Simulation summary

| Crystal | Case | Method | Remark | Result |
|---|---|---|---|---|
| hydrogenated amorphous silicon carbide (SiC:H) with 42% H (modelled as Si40C44H60) | reaction Si-CH3 + NH3 → Si-NH2 + CH4 of one molecule with one Si-CH3 bond, at the bond with the lowest transition state found | rev-vdW-DF2 on r2SCAN+rVV10 geometries | barely checked against measurements; the glass is a bond-switching model; probably about 0.2 eV too low, to judge by coupled cluster on molecules | Ea (from the molecule's lowest state next to the bond) 1.87 eV |
| otherwise Cl-saturated Si(001)(2×1) | reaction SiCl2(g) → SiCl2* (addition to dangling bonds; the Si atom bridges the two sites) at the two atoms of one dimer (bare Ge and bare Ge), 2.36 nm² simulation cell | r2SCAN+rVV10 | this method missed its lab check on barriers; no saddle was found; the barrier from the intact adsorbed state is unknown | Ea from the start of the path 0.00 eV |
| (101̄0) face of AlN with one F adsorbed on each topmost Al site and one H on each topmost N site | etch step *Al + *NH + HCl(g) + H2O(g) → *Al-Cl + *NH-H + H2O(g) (HCl splitting its H-Cl bond over Al and NH, with H2O as the proton's relay), lateral cell size: 0.93 nm² | rev-vdW-DF2//r2SCAN+rVV10 | not checked against measurements | reaction barrier measured from the adsorbed initial state 2.17 eV; TS energy relative to isolated reactants 1.18 eV; reverse barrier from the adsorbed products 0.13 eV |
| clean TiN(100) | reaction SiPh(OMe)3 → SiPh(OMe)2* + OMe* (SiPh(OMe)3 = trimethoxy(phenyl)silane), 1.16 nm² periodic slab model | rev-vdW-DF2//r2SCAN+rVV10 | r2SCAN+rVV10 missed its lab check on barriers; crowded by its periodic images | energy barrier with respect to the adsorbed state 1.04 eV; ETS relative to the separated reactants -0.99 eV |
| adsorbate-free Si(001)-(2×1) strained biaxially by +1.5% in the surface plane | reaction Si2H6(g) → SiH3* + SiH3* (dissociative adsorption; the two halves go to the two atoms of one dimer) at whichever two nearby dimer atoms give the lowest path (bare Si and bare Si), 2.44 nm² simulation cell | rev-vdW-DF2//r2SCAN+rVV10 | r2SCAN+rVV10 missed its lab check on barriers; a lower path may exist | activation energy with respect to the adsorbed reactant 0.60 eV; ETS relative to separated reactants 0.08 eV; energy barrier of the reverse step 2.49 eV; overall energy barrier (largest rise from any state to a later one) 0.60 eV |
| amorphous Ta2O5 with 4.7 OH per nm² | reaction MoOCl4 → MoOCl3* + Cl* (with one of the surface's O pulled off it and onto the Mo), 1.27 nm² cell | HSE06-D3(BJ)//r2SCAN+rVV10 | r2SCAN+rVV10 missed its lab check on barriers; a lower path may exist; includes a surface proton's move; one patch of a glass that a learned potential made; the slab has a lower form | energy barrier with respect to the adsorbed state 0.32 eV |
| W(110), with half a layer of O in threefold hollows (2×1) | reaction aniline → C6H6N* + H* (by C-H scission, with the H going to the surface's O), 1.13 nm² cell | rev-vdW-DF2//r2SCAN+rVV10 | r2SCAN+rVV10 missed its lab check on barriers | energy barrier with respect to the adsorbed state 1.20 eV; ETS relative to the separated reactants 0.02 eV |
| adsorbate-free Si(001)-(2×1) | reaction C (adatom) + Si (top layer) → C (top layer) + Si (adatom) (an adatom's exchange into the top layer), 2.36 nm² simulation cell | HSE06-D3(BJ)//r2SCAN+rVV10 | not checked against measurements | activation energy barrier (Ea) 0.95 eV; energy barrier of the reverse step 1.52 eV |
| amorphous SiO₂ slab bearing 4.1 surface Si-CH₃ groups per nm² | reaction Ru(tmm)(CO)3 → Ru(tmm)(CO)2* + CO (Ru(tmm)(CO)3 = tricarbonyl(trimethylenemethane)ruthenium), 1.45 nm² periodic slab model | HSE06-D3(BJ)//r2SCAN+rVV10 | r2SCAN+rVV10 missed its lab check on barriers; may include the release of crowding strain; one patch of a glass that a learned potential made; the saddle may be that of another motion; the slab may have a lower form | energy barrier with respect to the adsorbed state 1.81 eV; ETS relative to the separated reactants 1.18 eV |
| hydroxylated rutile SnO₂(110) with 4.7 terminal and 4.7 bridging OH groups per nm² | reaction O-H* + O-Sn(NMe2)3* → (O)2Sn(NMe2)2* + HNMe2 (later ligand exchange; following O-H* + Sn(NMe2)4 → O-Sn(NMe2)3* + HNMe2; the grafted Sn is bonded to one O and one OH of the surface), 1.29 nm² simulation cell | rev-vdW-DF2//r2SCAN+rVV10 | r2SCAN+rVV10 missed its lab check on barriers; a lower path may exist; sensitive to the slab's thickness | activation energy barrier (Ea) 0.33 eV |
| hydroxylated (1̄11) surface of monoclinic ZrO₂, bearing 4.5 bridging OH groups per square nanometre | reaction O-H* + MoO2Cl2 → O-MoO2Cl* + HCl (first ligand exchange), 1.33 nm² simulation cell | r2SCAN+rVV10 | this method missed its lab check on barriers | activation energy with respect to the adsorbed reactant 0.53 eV; ETS relative to separated reactants -2.05 eV; reverse barrier from the adsorbed products 0.30 eV; overall energy barrier including desorption (largest rise from any state to a later one) 0.61 eV |
| hydroxylated monoclinic HfO₂(1̄11) surface with terminal and bridging OH densities of 2.3 and 2.3 nm⁻², respectively | reaction O-H* + MoO2Cl2 → O-MoO2Cl* + HCl (first ligand exchange), 1.31 nm² simulation cell | r2SCAN+rVV10 | this method missed its lab check on barriers; the saddle covers only part of the step | activation energy with respect to the adsorbed reactant 0.61 eV; ETS relative to separated reactants -1.73 eV; backward barrier from an intermediate 0.66 eV; overall energy barrier including desorption (largest rise from any state to a later one) 0.90 eV |
| Mo(cht)(CO)₂* on a-Si₃N₄ (4.3 NH₂ and 4.3 NH per nm²), formed via Mo(cht)(CO)₃ → Mo(cht)(CO)₂* + CO | reaction Mo(cht)(CO)2* + H2 → MoH(cht)(CO)2* + H* (with that H on an atom that held the fragment), 1.16 nm² periodic slab model | rev-vdW-DF2//r2SCAN+rVV10 | not checked against measurements; a lower path may exist; its edge-sharing tetrahedra may be unusually reactive; one patch of a glass that a learned potential made; the adsorbed and transition states count from slightly different forms of the surface; the reference surface relaxed to a lower form; the slab has a lower form | energy barrier with respect to the adsorbed state 1.08 eV |
| amorphous Al2O3 with 7.2 OH per nm² | reaction O-H* + Mo(NtBu)2(NMe2)2 → O-Mo(NtBu)2(NMe2)* + HNMe2 (Mo(NtBu)2(NMe2)2 = bis(tert-butylimido)bis(dimethylamido)molybdenum) at a full inhibitor layer of aniline (bound by aniline + OH* → C6H6N* + H2O; 4.5 per nm²), less one molecule per cell,, 1.11 nm² cell | rev-vdW-DF2//r2SCAN+rVV10 | not checked against measurements; crowded by its periodic images; from a constrained structure, not a true saddle; one patch of a glass that a learned potential made; the slab has a lower form | energy barrier with respect to the adsorbed state 6.30 eV |
| otherwise H-covered Ge(110) | reaction Si2H6(g) → Si2H5* + H* (dissociative adsorption) at two bonded surface atoms (bare Ge and bare Ge), 1.36 nm² cell | HSE06-D3(BJ)//r2SCAN+rVV10 | r2SCAN+rVV10 missed its lab check on barriers | activation energy with respect to the adsorbed reactant 0.73 eV; ETS relative to separated reactants 0.12 eV; energy barrier of the reverse step 1.99 eV; overall energy barrier (largest rise from any state to a later one) 0.73 eV |
| bare Cu(111) | reaction CHO2* + H2 → HCOOH + H* at a full inhibitor layer of HCOOH (bound by HCOOH → CHO2* + ½ H2; 6.7 per nm²), 1.48 nm² cell | rev-vdW-DF2//r2SCAN+rVV10 | r2SCAN+rVV10 missed its lab check on layers' densities and losses | energy barrier with respect to the adsorbed state 0.57 eV; ETS relative to the separated reactants 0.46 eV; reaction energy from the separated reactants to the adsorbed products -0.56 eV; reaction energy from the separated reactants to the separated products 0.32 eV; byproduct desorption energy, E_des 0.88 eV |